{"formula": "Ca2SiS4", "sg": "Fddd", "case": "(010) surface, 11.9 Å film", "xc": "PBEsol", "ionization potential [eV]": 5.95}
{"formula": "TiPdZn2", "sg": "F-43m", "case": "neutral Zn vacancy (next to 4 Pd and 4 Zn), 32-atom cell, from the pure elements", "xc": "PBEsol", "E_form [eV]": 2.19}
{"formula": "Na₂Fe₂OSe₂", "sg": "I4/mmm, tetragonal", "case": "neutral missing selenium atom, 35-atom cell", "xc": "r2SCAN", "electronic density of states near the Fermi level (within about 0.4 eV) [states/eV per atom]": 0.239, "spin polarization P close to the Fermi level [%]": -91.25, "net spin magnetic moment per cell [μ_B]": 38, "maximum atom-resolved spin moment [μ_B]": 3.432}
{"formula": "GdScGe", "sg": "I4/mmm", "xc": "PBEsol", "volume per atom [Å³ per atom]": 22.8}